Calculated properties

Formula & Symmetry & Case & Method & Remark & Result \\
\hline
Ti$_{2}$PtPd & Cmmm, #65 & substitutional cadmium on the palladium site, 1 in every 8 substituted & r2SCAN & - & unit-cell parameter a 5.651 angstrom; lattice constant b 7.743 angstrom; lattice parameter c 2.821 angstrom; average distance from the impurity site to the 12 nearest atoms 2.842 angstrom; relative change in mean atomic volume 1.011 % \\
Au2Rh2Ge2Se5S3 & Cm & - & r2SCAN & - & ΔH$_{f}$ -0.36 eV atom⁻¹ \\
(110)-oriented Hf$_{4}$NbC$_{2}$N$_{3}$ surface & I4mm, #107 & 6.8 Å thick & r2SCAN & - & vacuum work function 2.49 eV \\
SrCu$_{2}$O$_{3}$ & Cmmm, #65 & substitutional carbon on the oxygen site (6-fold site), x_C = 16.7% & r2SCAN+rVV10 & - & average DOS within approximately ±0.4 eV of the Fermi level 0.468 states/eV per atom \\
(010)-oriented Pd$_{4}$Te surface & Fdd2, #43 & 13.2 Å thick & PBEsol & - & vacuum work function 4.68 eV \\
(110)-oriented Hf$_{2}$NiC surface & Cmcm, #63 & 16.4 Å thick & mBEEF & - & vacuum work function 3.37 eV \\
Hf$_{3}$Zr$_{3}$Al$_{2}$C$_{2}$ & Cm, #8 & - & HSE12s & doubtful: it includes the strain energy of another functional's geometry & Zr$_{3}$AlC–Hf$_{3}$AlC mixing energy (Cmcm endmembers as reference) -0.455 meV/atom \\
(001)-oriented Fe$_{3}$N$_{2}$ surface & Pnma, #62 & 5.5 Å thick & r2SCAN & - & magnetic moment per atom 1.71 μ_B/atom \\
Fe$_{4}$AlSi$_{3}$ & P4/mmm, #123 & substitutional zinc on the aluminum site, 1 in every 4 substituted & PET-OMat-S (machine-learned potential) & - & energy of substitution 1.41 eV \\
hexagonal HfB$_{2}$ & - & substitutional manganese on the hafnium site, 1 in every 8 substituted & PET-OMat-S (machine-learned potential) & - & energy of substitution 3.21 eV \\
Co3Al & P-6m2 & (11-20) surface, 3.8 Å film & PET-OMat-S (machine-learned potential) & - & surface energy per unit area 2.10 J m-2 \\
B1 PbTe & - & substitutional palladium on the lead site, 1 in every 16 substituted & PBEsol & - & energy of substitution 1.59 eV \\
Sn$_{3}$S$_{3}$Se$_{2}$Te & Cm, #8 & two-dimensional crystal, N = 2 layers & HSE06+D3 & - & calculated VBM–CBM gap 0.42 eV \\
(001)-oriented Ni$_{4}$Al surface & I4/m, #87 & 5.3 Å thick & r2SCAN+rVV10 & - & average DOS within approximately ±0.2 eV of the Fermi level 1.485 states/eV per atom \\
(10$\bar{1}$0)-oriented Hf$_{3}$RhCo$_{2}$Al$_{3}$ surface & P$\bar{6}$2m, #189 & 17.8 Å thick & HSE12s & doubtful: it includes the strain energy of another functional's geometry & surface energy per unit area 2.43 J m-2 \\
(110)-oriented LaZn$_{4}$ surface & Cmcm, #63 & 21.3 Å thick & PBEsol & - & vacuum work function 3.64 eV \\